Computed values

Crystal; Case; Functional; Remark; Fermi level above the 4H-SiC VBM at which charge states +2 and 0 have equal formation energy [eV]
near-interface V_O for SiO2 on the polar c-plane faces of 4H-SiC; 3.1 Å into a-SiO2 from interface 1 (a-SiO2 on Si-face (0001) 4H-SiC), 2 Si neighbors; HISS; "one site in one model; the same calculation in HSE06 missed its lab check"; 1.00